Within DFT (r2SCAN), LaPdO3 (space group Pnma) is found to have a permittivity at 633 nm (ε1) of 1.2 and a permittivity at 633 nm (ε2) of 9.3.

Within DFT (r2SCAN), Pd8ZnSb2 (space group Immm) is found to have a permittivity at 633 nm (ε1) of -8.8 and a permittivity at 633 nm (ε2) of 20.

Sr2AuSn (space group P4/mmm) was studied in DFT (r2SCAN), where its permittivity at 633 nm (ε1) equals -3.2 and its permittivity at 633 nm (ε2) equals 13.

La$_3$Pd$_4$Si$_2$ (space group C2/m, #12) was studied in DFT (r2SCAN), where its permittivity at 633 nm (ε1) equals -5.5 and its permittivity at 633 nm (ε2) equals 13.

Sc$_2$Hf$_2$Sn$_2$C (space group I4/mmm, #139) was studied in DFT (r2SCAN), where its permittivity at 633 nm (ε1) equals 6.9 and its permittivity at 633 nm (ε2) equals 16.

Within r2SCAN+rVV10, Ag$_2$PTeSe$_4$ (space group P1, #1) is found to have a permittivity at 633 nm (ε1) of 9.5 and a permittivity at 633 nm (ε2) of 9.5.

Within DFT (r2SCAN), SrPt$_3$Ge (space group P4/nmm, #129) is found to have a permittivity at 633 nm (ε1) of -4.4 and a permittivity at 633 nm (ε2) of 27.

AcThPt$_2$ (space group R-3m, #166) was studied in DFT (r2SCAN), where its permittivity at 633 nm (ε1) equals -5.4 and its permittivity at 633 nm (ε2) equals 41.

Zr$_4$Zn$_3$ (space group I4/mmm, #139) was studied in DFT (r2SCAN), where its permittivity at 633 nm (ε1) equals 1.1 and its permittivity at 633 nm (ε2) equals 24.

CaScAu$_4$Ga$_2$ (space group R-3m, #166) was studied in DFT (r2SCAN), where its permittivity at 633 nm (ε1) equals -12 and its permittivity at 633 nm (ε2) equals 11.

AgIn2 (space group Fm-3m) was studied in DFT (r2SCAN), where its permittivity at 633 nm (ε1) equals -36 and its permittivity at 633 nm (ε2) equals 23.

MnCoCuZn (space group F-43m, #216) was studied in DFT (r2SCAN), where its permittivity at 633 nm (ε1) equals -6.1 and its permittivity at 633 nm (ε2) equals 16.

TiNb5 (space group Cmmm) was studied in DFT (r2SCAN), where its permittivity at 633 nm (ε1) equals -4.5 and its permittivity at 633 nm (ε2) equals 16.

Within DFT (r2SCAN), EuPd$_2$P$_2$ (space group I4/mmm, #139) is found to have a permittivity at 633 nm (ε1) of 2.3 and a permittivity at 633 nm (ε2) of 14.

PdPtAuBi (space group F-43m, #216) was studied in DFT (r2SCAN), where its permittivity at 633 nm (ε1) equals 3.1 and its permittivity at 633 nm (ε2) equals 27.

Within DFT (r2SCAN), Ni2TaAl (space group P63/mmc) is found to have a permittivity at 633 nm (ε1) of 21 and a permittivity at 633 nm (ε2) of 17.